Calculated properties

- OH-functionalized 4H-SiC(0001) with one group per top-layer Si atom, band of the symmetric N-C stretch of CH3 bonded to N (3 modes per cell) at the reacting site after the step O-H* + Hf(NMe2)4 → O-Hf(NMe2)3* + HNMe2, slab model with a cell area of 1.0 nm²: rev-vdW-DF2 (remark: an idealized termination; the product may have lower forms) average length of the bonds undergoing the stretching vibration 1.461 Å
- hydroxylated β-Ga2O3(010), with 5.8 terminal OH and 5.8 bridging OH per nm², Zr atom (in Cl3Zr; bonded to 3 Cl, and to 3 O of the surface) of the adsorbed product of the step O-H* + ZrCl4 → O-ZrCl3* + HCl, coverage 0.73 per nm²: r2SCAN ΔSCF on r2SCAN+rVV10 geometries (remark: its lab check passed, but had no case like this; its calibration, in a metal, may not carry over; the product may have lower forms; less sure for a transition metal in a compound) Zr 3d5/2 BE (vs. E<sub>vac</sub> of the adsorbate-free surface, one-point calibration to experiment) 187.46 eV
- gas-phase dissociative ionization e⁻ + Mn(MeCp)(CO) → Mn(CO)⁺ + MeCp + 2 e⁻: CCSD(T)//ωB97X-D3(BJ) (remark: not checked against measurements; a large triples correction; spin-contaminated) thermochemical onset at 0 K 9.86 eV
- In–O bond-breaking step in the wet etching of In<sub>2</sub>O<sub>3</sub> (modeled by the In(OH)<sub>2</sub>(H<sub>2</sub>O)-OIn(OH)<sub>2</sub>(H<sub>2</sub>O) cluster) by aqueous HO<sub>2</sub>⁻ with retention of the etchant's O–O bond, 3 additional explicit water molecules, 1 M etchant, pathway in which the metal first binds the incoming group: PBE0-D3(BJ)/SMD//B3LYP-D4 (remark: this method missed its lab check; includes the metal's uptake of water; the metal may hold too few waters; forms with a further bridge, which can be much lower, were left out) ΔG‡ for In-O bond cleavage via TS3 measured from the separated reactants at 25 °C -31.3 kJ mol⁻¹, free energy of the product complex with respect to the isolated reactants at 25 °C -34.2 kJ mol⁻¹
- HZO (Pc), zirconium–oxygen divacancy, O site, CN = 2 Hf + 1 Zr, ⟨d⟩ = 2.11 Å, M = 0 μB (q = +2) and 1 μB (q = +1), metastable geometry for q = +2: r²SCAN (remark: a lower electronic state was found; one charge would lose its carrier to a band) generalized coordinate change ΔQ, charge states +2/+1 3.66 amu^½ Å, maximum ionic displacement between the +2 and +1 charge states 0.60 Å
- In-Ga-Zn oxide (amorphous, 1:1:2 metal atomic ratio), O atom (neighbours Ga at 1.82 Å (which has 4 O), Ga at 1.86 Å (4 O), Zn at 1.98 Å (4 O)), pristine, quenched model 8, 1 eV broadening, energies calibrated against the measured ZnO peak: LAK with a full core hole on r2SCAN geometries (remark: not checked against measurements; a learned potential made the glass) maximum cross section σ<sub>max</sub> of the sole O K-edge absorption peak 1.23 Mb
- In-Ga-Zn oxide (amorphous, 2:3:1 metal atomic ratio), O atom (bonded to 3 In and 1 Ga at 2.00 to 2.37 Å), pristine, quenched model 6: r2SCAN with semicore states (remark: such values missed their lab check; a learned potential made the glass) ¹⁷O quadrupole coupling C_Q (eQV_zz/h) 2.50 MHz
- Hf_Si near the o-Hf<sub>0.5</sub>Zr<sub>0.5</sub>O<sub>2</sub>(100)/a-SiO<sub>2</sub> interface, layer: amorphous SiO<sub>2</sub>, distance from interface 2: 2.1 Å, bonded atoms: 4 O: HISS (remark: one site in one model; a metastable level in HSE06; includes a wider rearrangement of the stack; involves a charge at which the stack's own anions bond to each other; not converged with the cell's size; its depth differs with its charge; the same calculation in HSE06 missed its lab check) Fermi energy, from the orthorhombic Hf<sub>0.5</sub>Zr<sub>0.5</sub>O<sub>2</sub> VBM, at which charge states +4 and +3 are equally stable 2.22 eV, Fermi energy, from the orthorhombic Hf<sub>0.5</sub>Zr<sub>0.5</sub>O<sub>2</sub> VBM, at which charge states +3 and +2 are equally stable 1.74 eV, Fermi energy, from the orthorhombic Hf<sub>0.5</sub>Zr<sub>0.5</sub>O<sub>2</sub> VBM, at which charge states +2 and +1 are equally stable 2.26 eV
- As-for-Si substitution at the commensurate tetragonal MoSi<sub>2</sub>(110)/bcc Ta(110) interface, A = 1.06 nm² per solute, coincidence lattice of 3:7 surface meshes, azimuthal rotation 24.7°, Ta strained by 1.4% and -3.1%: RPBE (remark: not checked against measurements; an idealized interface, with no sites tried inside the Ta) solute segregation energy to the energetically preferred site from a substitutional site in bulk MoSi<sub>2</sub> (negative if bound) -0.39 eV
- gaseous H2S2, name: disulfane: G0W0@ωB97X-D3(BJ)//ωB97X-D3(BJ) (remark: not checked against measurements) ionization energy of occupied level 5, counted from the highest, degenerate levels grouped 21.3 eV, ionization energy of occupied level 6, counted from the highest, degenerate levels grouped 25.1 eV
- substitutional Ag on the Co site at the coincidence-site interface of Si-terminated CoSi<sub>2</sub>(111) and Ta-terminated WC-structured TaN(0001), solute coverage 1 atom per 0.86 nm², 7:12 coincidence cell, 10.9° rotation, TaN strained -2.2% and -2.2%: RPBE (remark: the same calculation in r2SCAN missed its lab check; an idealized interface, with no sites tried inside the TaN; the conductor would break within itself first) change in Griffith work of interfacial separation per solute atom (Rice-Wang, negative if embrittling), solute on the CoSi<sub>2</sub> fracture surface -0.73 eV
- gaseous TaCl3(OiPr)2, name: trichlorodiisopropoxotantalum: binary-encounter-Bethe (BEB) theory on Hartree-Fock orbitals with an ωB97M-V threshold (remark: not checked against measurements) k<sub>iz</sub> (Maxwellian, T<sub>e</sub> = 2 eV) 3.6e-16 m³/s, k<sub>iz</sub> (Maxwellian, T<sub>e</sub> = 3 eV) 3.9e-15 m³/s, k<sub>iz</sub> (Maxwellian, T<sub>e</sub> = 5 eV) 3.1e-14 m³/s, k<sub>iz</sub> (Maxwellian, T<sub>e</sub> = 10 eV) 1.9e-13 m³/s
- hydroxylated m-HfO<sub>2</sub>(001) slab with 7.6 bridge-bonded OH per nm² of surface, surface Hf atom (bonded to 6 O, and to N of the adsorbate; 1.0 Å below the adsorbate-free surface's top heavy atom; one of 2 alike) beside the adsorbed product of the step O-H* + ZrCp(NMe2)3 → O-Zr(C5H5)(NMe2)2* + HNMe2, adsorbate coverage of 0.95 per nm²: PBEsol ΔSCF on r2SCAN+rVV10 geometries (remark: its lab check passed, but had no case like this; the product may have lower forms; less sure for a transition metal in a compound) Hf 4f7/2 binding energy shift relative to the substrate peak 0.08 eV
- amorphous In-Ga-O with In:Ga = 2:1, O atom (bonded to 2 In and 1 Ga at 1.88 to 2.13 Å), pristine, quenched model 6: r2SCAN with semicore states (remark: such values missed their lab check; a learned potential made the glass) ¹⁷O quadrupole coupling C_Q (eQV_zz/h) 3.77 MHz
- SiMe3Cl adsorbed on β-Si3N4(0001) with 6.0 Cl and 6.0 NH per nm², coverage 0.67 per nm², intact: r2SCAN+rVV10 adsorption-induced deformation energy of the surface 0.00 eV, adsorbate preparation energy 0.00 eV, interaction energy between the deformed adsorbate and the deformed surface -0.32 eV, non-local van der Waals contribution to the adsorption energy -0.23 eV
- H-covered GaN(0001), reaction GeH4(g) + H* → GeH3* + H2(g) (exchange with a surface group; the molecule's H atom bonds to the surface group's H atom, and the rest of the molecule stays on the surface) at a surface Ga atom, H on three top atoms in four, 1.05 nm² cell: HSE06-D3(BJ)//r2SCAN+rVV10 (remark: not checked against measurements) reaction energy ΔE, separated reactants → adsorbed products (before desorption) -0.53 eV, energy needed to release the adsorbed product into the gas phase -0.01 eV